At the DFT-r2SCAN level, BaNiSe2 in P4/nmm shows a principal component of the electric field gradient at the barium site of 5.34 ×10²¹ V/m², an asymmetry parameter of the electric field gradient at Ba of 0.14, a magnitude of C_Q(Ba) of 30.5 MHz, a highest Ba NQR frequency of 15.3 MHz, a principal component of the electric field gradient at the nickel site of -2.85 ×10²¹ V/m² and an asymmetry parameter of the electric field gradient at Ni of 0.08.
According to r2SCAN+rVV10, Tl2SiTe3 in P-1 has a principal component of the electric field gradient at the silicon site of -1.70 ×10²¹ V/m² and an asymmetry parameter of the electric field gradient at Si of 0.85.
At the DFT-r2SCAN level, the Y-Pt-Cu-Sn compound YPtCuSn2 in #119 shows a principal component of the electric field gradient at the tin site of 7.46 ×10²¹ V/m² and an asymmetry parameter of the electric field gradient at Sn of 0.62.
At the DFT-r2SCAN level, ordered Sr0.5Ca0.5PdZn in #164 shows a principal component of the electric field gradient at the zinc site of 7.19 ×10²¹ V/m², an asymmetry parameter of the electric field gradient at Zn of 0.00, a magnitude of C_Q(Zn) of 21.2 MHz and a highest Zn NQR frequency of 6.36 MHz.
At the DFT-r2SCAN level, Zn4NiSe5 (zinc nickel selenide) in #1 shows a principal component of the electric field gradient at the nickel site of 6.12 ×10²¹ V/m², an asymmetry parameter of the electric field gradient at Ni of 0.46, a magnitude of C_Q(Ni) of 24.0 MHz and a highest Ni NQR frequency of 12.4 MHz.
According to DFT-r2SCAN, CuGe2SiP4 in I-42m has a principal component of the electric field gradient at the copper site of 0.94 ×10²¹ V/m², an asymmetry parameter of the electric field gradient at Cu of 0.00, a magnitude of C_Q(Cu) of 4.98 MHz, a highest Cu NQR frequency of 2.49 MHz, a principal component of the electric field gradient at the germanium site of -0.80 ×10²¹ V/m² and an asymmetry parameter of the electric field gradient at Ge of 0.00.
At the r2SCAN+U+rVV10 level, KNiScCl6 (potassium nickel scandium chloride) in #149 shows a principal component of the electric field gradient at the potassium site of -1.11 ×10²¹ V/m², an asymmetry parameter of the electric field gradient at K of 0.00, a magnitude of C_Q(K) of 1.62 MHz, a highest K NQR frequency of 0.809 MHz, a principal component of the electric field gradient at the nickel site of 0.095 ×10²¹ V/m² and an asymmetry parameter of the electric field gradient at Ni of 0.00.
At the DFT-r2SCAN level, the Pt-Cu compound Pt7Cu in #225 shows a principal component of the electric field gradient at the copper site of 0.00 ×10²¹ V/m².
According to r2SCAN+rVV10, Zn2(BO3)(OH)·H2O in #1 has a principal component of the electric field gradient at the boron site of 2.57 ×10²¹ V/m², an asymmetry parameter of the electric field gradient at B of 0.02, a magnitude of C_Q(B) of 2.53 MHz and a highest B NQR frequency of 1.26 MHz.
At the r2SCAN+rVV10 level, C8H20I4N2O2Pb in #15 shows a principal component of the electric field gradient at the oxygen site of -19.0 ×10²¹ V/m², an asymmetry parameter of the electric field gradient at O of 0.85, a magnitude of C_Q(O) of 11.8 MHz and a highest O NQR frequency of 3.18 MHz.
At the DFT-r2SCAN level, LiAgTcCl6 (lithium silver technetium chloride) in #163 shows a principal component of the electric field gradient at the lithium site of 0.00 ×10²¹ V/m², a principal component of the electric field gradient at the silver site of -1.23 ×10²¹ V/m², an asymmetry parameter of the electric field gradient at Ag of 0.05, a principal component of the electric field gradient at the technetium site of 0.089 ×10²¹ V/m², an asymmetry parameter of the electric field gradient at Tc of 0.74 and a magnitude of C_Q(Tc) of 0.279 MHz.
At the r2SCAN+rVV10 level, Rb2LaBiTe4 (rubidium lanthanum bismuth telluride) in #10 shows a principal component of the electric field gradient at the lanthanum site of 2.70 ×10²¹ V/m², an asymmetry parameter of the electric field gradient at La of 0.36, a magnitude of C_Q(La) of 13.4 MHz, a highest La NQR frequency of 2.84 MHz, a principal component of the electric field gradient at the bismuth site of 6.32 ×10²¹ V/m² and an asymmetry parameter of the electric field gradient at Bi of 0.72.
According to r2SCAN+U, SrCaCrF7 (strontium calcium chromium fluoride) in #62 has a principal component of the electric field gradient at the strontium site of 6.58 ×10²¹ V/m², an asymmetry parameter of the electric field gradient at Sr of 0.34, a magnitude of C_Q(Sr) of 48.5 MHz, a highest Sr NQR frequency of 8.01 MHz, a principal component of the electric field gradient at the calcium site of -2.13 ×10²¹ V/m² and an asymmetry parameter of the electric field gradient at Ca of 0.37.
According to r2SCAN+rVV10, Rb2PbUTe4 (rubidium lead uranium telluride) in #10 has a principal component of the electric field gradient at the lead site of 4.43 ×10²¹ V/m² and an asymmetry parameter of the electric field gradient at Pb of 0.45.
According to r2SCAN+U+rVV10, Tl2TiCl5 (thallium titanium chloride) in #47 has a principal component of the electric field gradient at the titanium site of 7.00 ×10²¹ V/m², an asymmetry parameter of the electric field gradient at Ti of 0.86, a magnitude of C_Q(Ti) of 41.8 MHz and a highest Ti NQR frequency of 8.25 MHz.
At the DFT-r2SCAN level, CaLaPd4Ga2 in P-6m2 shows a principal component of the electric field gradient at the calcium site of -2.13 ×10²¹ V/m², an asymmetry parameter of the electric field gradient at Ca of 0.00, a magnitude of C_Q(Ca) of 2.10 MHz, a highest Ca NQR frequency of 0.450 MHz, a principal component of the electric field gradient at the lanthanum site of -11.5 ×10²¹ V/m² and an asymmetry parameter of the electric field gradient at La of 0.00.